DFT results

| Crystal | Case | Functional | Remark | Result |
|---|---|---|---|---|
| unsupported 5-cation-layer ZrO₂ (-111) slab cleaved from the monoclinic P21/c phase | H₂O adsorbed on both faces, 1 per 44 Å² on each | LDA on r²SCAN+rVV10 geometries | not checked against measurements | E_rel w.r.t. monoclinic P21/c bulk and H₂O(g) at 0 K 187.3 meV per cation |
| unsupported 6-cation-layer Hf₀.₅Zr₀.₅O₂ (001) slab cleaved from the monoclinic P21/c phase | Hf/Zr in alternate layers, double-sided adsorption, 1 H₂O per side, cell area 27 Å² | r²SCAN on r²SCAN+rVV10 geometries | not checked against measurements | E_rel w.r.t. monoclinic P21/c bulk and H₂O(g) at 0 K 121.6 meV per cation; E(parent bulk) − E(monoclinic P21/c bulk) 0.3 meV per cation |
| freestanding (101)-oriented tetragonal HfO₂ (P42/nmc) thin film with a thickness of 6 cation layers | hkl in the 3.6 × 3.6 × 5.2 Å cell setting, 2 H₂O/45 Å² adsorbed on each face | r²SCAN on r²SCAN+rVV10 geometries | not checked against measurements | E_rel w.r.t. monoclinic P21/c bulk and H₂O(g) at 0 K 204.5 meV per cation; E(parent bulk) − E(monoclinic P21/c bulk) 147.5 meV per cation |